Simulation summary

Crystal & System & Method & Result \\
\hline
GaN (wurtzite), Mg content 8.33% and Si content 8.33% of cation sites & (0001) film, equibiaxial strain +2%, one SQS realization, cell contents Ga40Mg4Si4N48 & r2SCAN+rVV10 & volume per cation 23.11 Å3; c/a ratio 1.579; average internal parameter u 0.3820; average biaxial film stress σf (compressive negative) 8.0 GPa \\
Al–Ti co-doped polar o-phase Hf0.5Zr0.5O2 (Pca2_1) with Al on 6.25% and Ti on 3.12% of cation sites, compensated by vacancies on 1.56% of O sites & fully relaxed, single Zr15Hf14Al2TiO63 SQS & r2SCAN+rVV10 & volume per cation 33.14 Å3; mean polar shift of the anions from ideal fluorite positions 0.228 Å \\
polar orthorhombic (Pca21) Hf0.5Zr0.5O2 with Zn on 3.12% of the cation sites and compensating vacancies on 1.56% of the O sites & (001) film at 0% biaxial strain, one quasi-random Zr16Hf15ZnO63 cell, uniform polarization reversal with oxygen crossing the cation planes, through Pbcm & r2SCAN+rVV10 & volume per cation at the transition state 32.81 Å3; calculated band-gap energy (at the transition state) 3.75 eV \\
Si,C-codoped wurtzite Al0.75Sc0.25N with 8.33% of the cation sites occupied by Si and 8.33% of the anion sites by C & 0 GPa, one Al32Sc12Si4C4N44 quasirandom supercell, spatially uniform +P to −P switching through P6_3/mmc & r2SCAN+rVV10 & volume per cation at the transition state 21.34 Å3; saddle-point c/a ratio 1.289; calculated band-gap energy (at the transition state) 1.82 eV \\